Computed values

Within HSE, an N vacancy near the interface of SiO2 on the polar faces of Al0.25Ga0.75N (interface 2: N-polar Al0.25Ga0.75N(000-1) against SiO2, site 5.8 Å into Al0.25Ga0.75N with 2 Al and 2 Ga neighbours) (remark: one site in one model) is found to have a net spin moment (charge state -1) of 0.00 μB and a shortest distance across the vacancy, Al-Ga (charge state -1) of 2.71 Å. a single Al adatom at a B step (with a triangular microfacet), with Ni in every second site of its edge, of Al(111) was studied in r2SCAN+rVV10 (remark: this method missed its lab check on metal adatoms; the clean slab's structure differs between functionals; the added element's arrangement is assumed; one such structure, met by chance), where its adsorption energy from the free atom, once it has entered or rearranged the surface equals -3.772 eV. The band of the umbrella of CH3 bonded to N (mixed with the antisymmetric deformation of CH3 bonded to N; 7 modes per cell) at the reacting site after the step Hf(NMe2)4 → Hf(NMe2)3* + NMe2* on Ru(0001) surface with a (2×2) overlayer of O in hcp hollows at 0.25 ML coverage (supercell cross-section 1.0 nm²) was studied in GGA-PBEsol (remark: such values missed their lab check in r2SCAN+rVV10; the product may have lower forms), where its harmonic wavenumber (intensity-weighted mean) equals 1365 cm-1. Within LAK on r2SCAN geometries, a Ga atom (neighbours O at 1.81, 1.83, 1.85 and 1.87 Å; nearest metal Zn at 3.17 Å; 2.56 Å from the defect) at interstitial H (charge +1; as a hydroxyl; nearest metals Ga at 2.4 Å, Zn at 2.5 Å, Ga at 2.6 Å, Zn at 3.1 Å and Zn at 3.1 Å) in amorphous ternary oxide containing gallium and zinc in a mole ratio of 1 to 1 (remark: such values missed their lab check; a learned potential made the glass; includes a lasting rearrangement of the glass) is found to have a quadrupole coupling C_Q of ⁷¹Ga of -13.6 MHz and a field-gradient asymmetry η of 0.71. the reaction Ti(N(CH3)2)2Cl* → Ti(N(CH3)2)Cl* + N(CH3)2* on Si/Ti-terminated C54-TiSi2(131) (axes a < b < c) was studied in harmonic transition-state theory on r2SCAN+rVV10//rev-vdW-DF2 (remark: the same calculation in rev-vdW-DF2 missed its lab check on barriers), where its log10 of the forward rate constant in s⁻¹ (200 °C) equals 0.2, its log10 of the forward rate constant in s⁻¹ (300 °C) equals 2.5, its log10 of the forward rate constant in s⁻¹ (400 °C) equals 4.2 and its log10 of the backward rate constant in s⁻¹ (300 °C, per site at unit coverages) equals 2.3. The etch step (*Ge)(*Si)(*SiH)Ge(OH) + H2O(g) → (*Ge)(*SiH)Ge(OH)2 + *SiH (H2O breaking the Ge-Si back bond) on (100)-oriented Si0.5Ge0.5 with a 2×1 surface whose dimer atoms each carry one H (at the reacting Ge, whose initial neighbours O, Si, Si and Ge sit at 1.81, 2.40, 2.48 and 2.45 Å, with cleavage of the 2.40 Å bond, lateral cell area 1.22 nm²) was studied in rev-vdW-DF2//r2SCAN+rVV10 (remark: not checked against measurements; one random arrangement of the alloy), where its adsorption energy before reaction (negative if bound) equals -0.46 eV and its reaction energy (from the separated reactants to the product) equals 0.28 eV. A substitutional Ir impurity at the Ta site (IrTa) in tantalum disilicide (P6222, #180) was studied in optB86b-vdW on r2SCAN geometries (remark: not checked against measurements), where its solution energy (against bulk Ir and bulk Ta) equals 1.29 eV. Within PBEsol (partly with r2SCAN force constants) + T-matrix and Boltzmann transport, a substitutional Cr impurity at the Ga site (CrGa) in beta-gallium sesquioxide (Ga octahedral site, q=+1, 2 unpaired spins, no phonon scattering by free carriers, 1E20 cm-3, average over directions) (remark: the same calculation in r2SCAN missed its lab check on dopants that give free carriers; the defect's scattering is probably a little low; leaves out scattering by the defect's spin or reorientation; the change in the bonds probably reaches beyond the atoms calculated; probably a little high, from the phonon mesh; sensitive to a small gap between the defect's levels) is found to have a reduction of the lattice thermal conductivity at 300 K of 10 % and an added thermal resistivity at 300 K of 6.7 m K/kW.